A (01-12)-oriented surface of delafossite SmCuO2 was studied in the study of adsorption in HSE06+D4 (starting from r2SCAN's structures), where its HSE06-D4 adsorption energy of CO equals -0.40 eV. A (001)-oriented surface of AgCuZnI4 [I-4, tetragonal] was studied in the study of adsorption in HSE06+D4 (starting from r2SCAN's structures), where its HSE06-D4 adsorption energy of CO equals -0.71 eV.